Computed values

* Be<sub>2</sub>Sn<sub>2</sub>As<sub>3</sub>P (C2): r2SCAN net magnetic moment μ 0.00 Bohr magnetons per atom
* Y<sub>2</sub>Pt<sub>3</sub>Cu (P6<sub>3</sub>/mmc): r2SCAN net magnetic moment μ 0.00 Bohr magnetons per atom
* Hf<sub>2</sub>Zn<sub>3</sub>Al<sub>3</sub> (Pmmm): r2SCAN net magnetic moment μ 0.00 Bohr magnetons per atom
* YNiAl<sub>3</sub> (Pnma): r2SCAN net magnetic moment μ 0.00 Bohr magnetons per atom
* Al4Sb3As (P-43m): r2SCAN+rVV10 net magnetic moment μ 0.00 Bohr magnetons per atom
* inverse trirutile Cr2WO6 (P42/mnm): r2SCAN net magnetic moment μ 0.00 Bohr magnetons per atom
* Ag<sub>16</sub>Be<sub>8</sub>SnSi<sub>7</sub>Te<sub>32</sub> (I-4): HSEsol net magnetic moment μ 0.00 Bohr magnetons per atom
* Zr2Ni3Si (P63/mmc): r2SCAN net magnetic moment μ 0.00 Bohr magnetons per atom
* Ni5ZrO4(BO3)2 (Pnma): r2SCAN+U net magnetic moment μ 0.00 Bohr magnetons per atom
* CeIr3B2 (P6/mmm): r2SCAN (remark: the magnetic order is undecided) net magnetic moment μ 0.14 Bohr magnetons per atom
* γ-Si3N4 (Fd-3m): HSE06 net magnetic moment μ 0.00 Bohr magnetons per atom
* NiIrP (F-43m): r2SCAN net magnetic moment μ 0.00 Bohr magnetons per atom
* Mn<sub>2</sub>Cr<sub>3</sub>O<sub>12</sub> (P2<sub>1</sub>/c): r2SCAN+U net magnetic moment μ 0.00 Bohr magnetons per atom
* RaNb<sub>2</sub>O<sub>6</sub> (P2<sub>1</sub>/c): r2SCAN net magnetic moment μ 0.00 Bohr magnetons per atom
* Sr<sub>16</sub>MnCr<sub>7</sub>Sb<sub>8</sub>O<sub>48</sub> (I4/m): r2SCAN+U (remark: the magnetic order is undecided) net magnetic moment μ 0.01 Bohr magnetons per atom
* Hf<sub>3</sub>SnO<sub>8</sub> (P-1): HSE06 net magnetic moment μ 0.00 Bohr magnetons per atom
* Sc<sub>2</sub>GeSe (R-3m): r2SCAN net magnetic moment μ 0.00 Bohr magnetons per atom
* BaAg<sub>4</sub>Ga<sub>2</sub> (I4/mmm): r2SCAN net magnetic moment μ 0.00 Bohr magnetons per atom
* Sc<sub>2</sub>Co<sub>12</sub>P<sub>7</sub> (P-6): r2SCAN net magnetic moment μ 0.29 Bohr magnetons per atom
* ThCu5In (Pnma): r2SCAN net magnetic moment μ 0.00 Bohr magnetons per atom
* Ga<sub>6</sub>Si<sub>5</sub> (R-3c): r2SCAN net magnetic moment μ 0.00 Bohr magnetons per atom
* Mn<sub>3</sub>FeSi<sub>4</sub> (R3): r2SCAN net magnetic moment μ 0.90 Bohr magnetons per atom
* Cu₂CdGeSeS₃ (#31): HSE06 net magnetic moment μ 0.00 Bohr magnetons per atom
* Li<sub>2</sub>V<sub>2</sub>Si<sub>2</sub>O<sub>9</sub> (Pbcn): r2SCAN+U (remark: the magnetic order is undecided) net magnetic moment μ 0.13 Bohr magnetons per atom